We ran r2SCAN meta-GGA on VMn2Co5 (I4/mmm) and found that its spectral reflectance R(λ) at 450 nm is 61 %, its spectral reflectance R(λ) at 550 nm is 60 %, its spectral reflectance R(λ) at 633 nm is 64 % and its spectral reflectance R(λ) at 650 nm is 64 %.
We ran r²SCAN+rVV10 on Ba2Sr4Bi3O2 (I4/mmm) and found that its spectral reflectance R(λ) at 450 nm is 31 %, its spectral reflectance R(λ) at 550 nm is 23 %, its spectral reflectance R(λ) at 633 nm is 19 % and its spectral reflectance R(λ) at 650 nm is 18 %.
When Ca4Pt2Ag (R-3m) is calculated with r2SCAN meta-GGA, the spectral reflectance R(λ) at 450 nm is 43 %, the spectral reflectance R(λ) at 550 nm is 63 %, the spectral reflectance R(λ) at 633 nm is 60 % and the spectral reflectance R(λ) at 650 nm is 58 %.
When ScNiCuGa (F-43m) is calculated with r2SCAN meta-GGA, the spectral reflectance R(λ) at 450 nm is 37 %, the spectral reflectance R(λ) at 550 nm is 52 %, the spectral reflectance R(λ) at 633 nm is 56 % and the spectral reflectance R(λ) at 650 nm is 55 %.
When FeSi2 (Fm-3m) is calculated with r2SCAN meta-GGA, the spectral reflectance R(λ) at 450 nm is 24 %, the spectral reflectance R(λ) at 550 nm is 56 %, the spectral reflectance R(λ) at 633 nm is 71 % and the spectral reflectance R(λ) at 650 nm is 72 %.
We ran r2SCAN meta-GGA on ScNiZn2 (F-43m) and found that its spectral reflectance R(λ) at 450 nm is 39 %, its spectral reflectance R(λ) at 550 nm is 52 %, its spectral reflectance R(λ) at 633 nm is 64 % and its spectral reflectance R(λ) at 650 nm is 64 %.
We ran r²SCAN+rVV10 on Ca4La2Bi3O2 (I4/mmm) and found that its spectral reflectance R(λ) at 450 nm is 35 %, its spectral reflectance R(λ) at 550 nm is 36 %, its spectral reflectance R(λ) at 633 nm is 31 % and its spectral reflectance R(λ) at 650 nm is 30 %.
When NiAuS2 (R-3m) is calculated with r2SCAN meta-GGA, the spectral reflectance R(λ) at 450 nm is 37 %, the spectral reflectance R(λ) at 550 nm is 38 %, the spectral reflectance R(λ) at 633 nm is 35 % and the spectral reflectance R(λ) at 650 nm is 34 %.
When Ca4Pt3 (R-3m) is calculated with r2SCAN meta-GGA, the spectral reflectance R(λ) at 450 nm is 59 %, the spectral reflectance R(λ) at 550 nm is 51 %, the spectral reflectance R(λ) at 633 nm is 52 % and the spectral reflectance R(λ) at 650 nm is 51 %.
When Y3AuIn3Ge2 (P-62m) is calculated with r2SCAN meta-GGA, the spectral reflectance R(λ) at 450 nm is 56 %, the spectral reflectance R(λ) at 550 nm is 54 %, the spectral reflectance R(λ) at 633 nm is 51 % and the spectral reflectance R(λ) at 650 nm is 51 %.
When Zr5P2Se4 (R-3m) is calculated with r²SCAN+rVV10, the spectral reflectance R(λ) at 450 nm is 39 %, the spectral reflectance R(λ) at 550 nm is 54 %, the spectral reflectance R(λ) at 633 nm is 53 % and the spectral reflectance R(λ) at 650 nm is 53 %.
We ran r2SCAN meta-GGA on La4RuPd2 (C2/m) and found that its spectral reflectance R(λ) at 450 nm is 49 %, its spectral reflectance R(λ) at 550 nm is 51 %, its spectral reflectance R(λ) at 633 nm is 55 % and its spectral reflectance R(λ) at 650 nm is 55 %.